| formula | system | method | remark | result |
|---|---|---|---|---|
| C-doped 2H-MoS2 (P63/mmc) with 2.08% of S sites substituted (7.7×10²⁰ cm⁻³) | bulk layered crystal, periodic array of neutral dopants, at the undoped r2SCAN+rVV10 lattice, no spin-orbit coupling | r²SCAN on r²SCAN+rVV10 geometries | not checked against measurements; the valence band edge is ill-defined | shift on doping of the lowest level into which the valence band edge splits -0.198 eV; spectral weight of the lowest level into which the valence band edge splits 70 %; shift on doping of the second-lowest level into which the valence band edge splits 0.504 eV; spectral weight of the second-lowest level into which the valence band edge splits 25 % |
| Ru(EtCp)2 adsorbed on Al-terminated RuAl(100) precovered with 13.6 H per nm² | 1.61 nm² cell | rev-vdW-DF2 | this method missed its lab check on clean surfaces; it binds differently on the clean surface | change in adsorption energy from the clean surface (positive if weaker) -0.87 eV |
| a shorted capacitor of polar (Pca21) ZrO2 (001) between Mo(110) electrodes | 8 cation planes thick, bcc Mo strained to fit the film, abrupt single-domain model, polarization counted from cubic fluorite, with 1/2 F added for each outermost cation at its top interface, polarized toward the top interface, planes counted from the interface that the polarization points away from | r²SCAN+rVV10 | not checked against measurements | out-of-plane polar cation-anion offset in cation plane 2 0.28 Å; out-of-plane polar cation-anion offset in cation plane 3 0.29 Å; out-of-plane polar cation-anion offset in cation plane 4 0.29 Å; out-of-plane polar cation-anion offset in cation plane 5 0.29 Å; out-of-plane polar cation-anion offset in cation plane 6 0.30 Å; out-of-plane polar cation-anion offset in cation plane 7 0.29 Å |
| amorphous In2O3 | In atom (bonded to 5 O at 2.00 to 2.18 Å), defect-free, quenched sample 7 | LAK on r²SCAN geometries | such values missed their lab check, which had only other elements; a learned potential made the glass | quadrupole coupling C_Q of ¹¹⁵In 327 MHz |